Computed values

gaseous PPhCl2⁺, doublet, cation of: dichloro(phenyl)phosphine by ωB97X-D3(BJ) → P–C interatomic distance (central atom to ligand) 1.750 Å, P–Cl interatomic distance (central atom to ligand) 1.960 Å, angle C-P-Cl 112 degrees, angle between two P–Cl bonds 110 degrees
gaseous PEt⁻, doublet, anion of: ethylphosphorus by ωB97X-D3(BJ) → P–C interatomic distance (central atom to ligand) 1.879 Å